Calculated properties

compound & case & theory & remark & abs(ΔE) between the two domains [eV] \\
\hline
Al in place of Hf at the 180° domain wall on (010) in polar orthorhombic (Pca21) Hf0.5Zr0.5O2 & with the tetragonal pattern kept and the polar layers in register, cations ordered in planes that alternate along c, charge -1, defect at (0, 0, 0) of the non-polar parent's cell, one defect per 53 Å² of wall & r2SCAN+rVV10 & not checked against measurements; uncorrected for its images' field, which can attract the wall & 0.000 \\